According to r2SCAN meta-GGA, Ca5Ga6O14 [Cmc21, orthorhombic] (300 K) has an a-axis phonon thermal conductivity κph of 2.0 W m-1 K-1, a LTC along the b-axis of 2.1 W m-1 K-1 and a κ_lat (c axis) of 2.6 W m-1 K-1.
At the r2SCAN meta-GGA level, cotunnite HfO2 [Pnma, orthorhombic] (300 K) shows a phonon thermal conductivity (κph) of 7.7 W m-1 K-1, a lattice thermal conductivity κ_pure of isotopically pure material of 7.7 W m-1 K-1, a lattice thermal conductivity of a polycrystal with 100 nm grains of 6.1 W m-1 K-1, a phononic thermal diffusivity of 2.5 mm²/s, a volumetric heat capacity at constant volume of 3.12 MJ/(m³ K) and a heat-capacity-weighted anharmonic linewidth-to-frequency ratio in percent of 2.1. Experimentally, HfO2 (phase not stated) has a thermal conductivity of 1.7 W/(m K).
According to r2SCAN+rVV10, Sr3TaAs3O [Pnma] (at 300 K) has a phonon thermal conductivity (κph) of 3.5 W m-1 K-1, a lattice thermal conductivity κ_pure of isotopically pure material of 3.5 W m-1 K-1, a lattice thermal conductivity of a polycrystal with 100 nm grains of 2.2 W m-1 K-1, a phononic thermal diffusivity of 2.5 mm²/s, a volumetric heat capacity at constant volume of 1.39 MJ/(m³ K) and a heat-capacity-weighted anharmonic linewidth-to-frequency ratio in percent of 1.2.
According to r2SCAN meta-GGA, Au2S4Sr [I41/a, tetragonal] (300 K) has an a-axis phonon thermal conductivity κph of 7.8 W m-1 K-1, a LTC along the b-axis of 7.8 W m-1 K-1 and a κ_lat (c axis) of 9.7 W m-1 K-1.
At the r2SCAN+rVV10 level, Sc2CF2 [R-3m] (at 300 K) shows an a-axis phonon thermal conductivity κph of 30 W m-1 K-1, a LTC along the b-axis of 30 W m-1 K-1 and a κ_lat (c axis) of 3.4 W m-1 K-1.
At the r2SCAN meta-GGA level, C7Y4 [P21/c, monoclinic] (300 K) shows an a-axis phonon thermal conductivity κph of 8.1 W m-1 K-1, a LTC along the b-axis of 5.6 W m-1 K-1 and a κ_lat (c axis) of 5.8 W m-1 K-1.
According to r2SCAN meta-GGA, scheelite-type O4SmV (300 K) has a phonon thermal conductivity (κph) of 6.7 W m-1 K-1, a lattice thermal conductivity κ_pure of isotopically pure material of 6.8 W m-1 K-1, a lattice thermal conductivity of a polycrystal with 100 nm grains of 4.6 W m-1 K-1, a phononic thermal diffusivity of 2.7 mm²/s, a volumetric heat capacity at constant volume of 2.49 MJ/(m³ K) and a heat-capacity-weighted anharmonic linewidth-to-frequency ratio in percent of 1.6.
According to r2SCAN meta-GGA, N2NiSr2 [I4/mmm, tetragonal] (300 K) has an a-axis phonon thermal conductivity κph of 9.0 W m-1 K-1, a LTC along the b-axis of 9.0 W m-1 K-1 and a κ_lat (c axis) of 9.8 W m-1 K-1.
At the r2SCAN meta-GGA level, C2TaTi [P4/mmm, tetragonal] (600 K) (remark: metallic, and in good metals electrons carry most of the heat; by r2SCAN, their part is 49 W/(m K) at 300 K; the lattice part leaves out scattering by electrons, so may be too high) shows a phonon thermal conductivity (κph) of 15 W m-1 K-1, a lattice thermal conductivity κ_pure of isotopically pure material of 15 W m-1 K-1, a lattice thermal conductivity of a polycrystal with 100 nm grains of 9.4 W m-1 K-1, a phononic thermal diffusivity of 4.3 mm²/s, a volumetric heat capacity at constant volume of 3.53 MJ/(m³ K) and a heat-capacity-weighted anharmonic linewidth-to-frequency ratio in percent of 1.5.
According to r2SCAN meta-GGA, Hf3Ge2 [P4/mbm] (at 600 K) (remark: metallic, and in good metals electrons carry most of the heat; by r2SCAN, their part is 16 W/(m K) at 300 K; the lattice part leaves out scattering by electrons, so may be too high) has an a-axis phonon thermal conductivity κph of 5.6 W m-1 K-1, a LTC along the b-axis of 5.6 W m-1 K-1 and a κ_lat (c axis) of 6.1 W m-1 K-1.
According to r2SCAN meta-GGA, spinel Y2MgS4 [Fd-3m] (at 300 K) has a phonon thermal conductivity (κph) of 8.6 W m-1 K-1, a lattice thermal conductivity κ_pure of isotopically pure material of 8.7 W m-1 K-1, a lattice thermal conductivity of a polycrystal with 100 nm grains of 4.2 W m-1 K-1, a phononic thermal diffusivity of 5.6 mm²/s, a volumetric heat capacity at constant volume of 1.53 MJ/(m³ K) and a heat-capacity-weighted anharmonic linewidth-to-frequency ratio in percent of 1.1.
According to r2SCAN meta-GGA, melilite-type Eu2MgO7Si2 (300 K) has an a-axis phonon thermal conductivity κph of 2.3 W m-1 K-1, a LTC along the b-axis of 2.3 W m-1 K-1 and a κ_lat (c axis) of 1.6 W m-1 K-1.